MgCo6GaC2 (space group Fm-3m), +3% axial strain along [111] at fixed cross-section
functional: BEEF-vdW
magnetic moment: 0.12 μB per atom

In2Ga2ZnCuO8 (space group Pm)
functional: LDA
magnetic moment: 0.07 μB per atom

2H-vanadium(IV) sulfide, +3.6% [1-100]/[0001] shear strain
functional: r2SCAN+rVV10
magnetic moment: 0.32 μB per atom

MnIr3 (space group Cmcm)
functional: LDA
magnetic moment: 0.00 μB per atom